Computed values

An O atom (bonded to 1 In, 1 Ga and 1 Zn; to 1 In, 1 Ga and 2 Zn without the defect; 2.49 Å from the defect) at an O vacancy holding one H (charge -1; as H on metal; the missing O was bonded to 2 In, 1 Ga and 1 Zn; nearest metals In at 2.0 Å, In at 2.2 Å, Ga at 2.2 Å, Zn at 2.3 Å and Ga at 3.5 Å) in a-InGaZnO (In:Ga:Zn = 1:3:2) was studied in LAK on r2SCAN geometries (remark: such values missed their lab check; a learned potential made the glass; metals trap two of the electrons, and in HSE06 such forms are almost never as stable as charge +1), where its ¹⁷O quadrupole coupling constant (C_Q) equals 4.16 MHz.
An O atom (of a hydroxyl; neighbours Zn at 2.06 Å (which has 4 O), In at 2.28 Å (6 O), In at 2.29 Å (6 O); H at 0.972 Å; 0.97 Å from the defect) at interstitial H (charge +1; as a hydroxyl; nearest metals Zn at 2.5 Å, In at 2.6 Å, In at 2.6 Å, Zn at 2.6 Å and Zn at 2.9 Å) in amorphous In-Zn oxide (In:Zn = 1:1) was studied in r²SCAN (remark: such values missed their lab check; a learned potential made the glass; includes a lasting rearrangement of the glass), where its ¹⁷O quadrupole coupling constant (C_Q) equals -5.62 MHz and its quadrupolar asymmetry parameter ηQ equals 0.30.